Task: estimate the PET-MAD-S 1.6 (machine-learned potential) result for Cs₂H₅N (Cm).
Answer: shear modulus (Hill average) 4.11 GPa, Young's modulus (Hill average) 10.62 GPa, Poisson's ratio (Hill average) 0.293, longitudinal speed of sound in a polycrystal 2.196 km/s, transverse speed of sound in a polycrystal 1.187 km/s and elastic Debye temperature 144.6 K

Q: What does r²SCAN+SOC give for Au₂Ga₄Sc₃(001) surface (C2/m) (film 7.3 angstroms in thickness)?
A: The work function is 4.21 eV.

Task: estimate the DFT-r2SCAN result for the (100) surface of Gd2CuO4 (I4/mmm) (5.8 Å film).
Answer: work function 4.39 eV

Q: What does r²SCAN+SOC give for BIn₂Sb₃(100) surface (I-4m2) (film 8.5 angstroms in thickness) (remark: doubtful: it includes the strain energy of another functional's geometry)?
A: The surface energy is 0.38 J/m2.